Calculated properties

| compound | symmetry | system | theory | density of states within about 0.2 eV of the Fermi level [states/eV per atom] |
|---|---|---|---|---|
| Pd8Ag | - | (100)-oriented slab, about 8 Å thick ({110} on the underlying cubic axes) | DFT-LDA | 1.930 |
| V5Al4 | #139 | (110) facet, 18.4 Å film | r²SCAN+D3(BJ) | 0.617 |